Calculated properties

PBEsol predicts that Co2Ag3Al [P2/m] has a mean distance from the Al site to its 12 nearest neighbours of 2.671 Å.

PBE predicts that AlRh [C2/m] has a mean distance from the Al site to its 12 nearest neighbours of 2.734 Å.

PBEsol gives Al3AgSn [Cm] a mean distance from the Al site to its 12 nearest neighbours of 2.941 Å.

PBEsol gives AlCo2Ni [P21/m] a mean distance from the Al site to its 12 nearest neighbours of 2.551 Å.

PBE predicts that TiWAl6 [C2/m] has a mean distance from the Al site to its 12 nearest neighbours of 2.799 Å.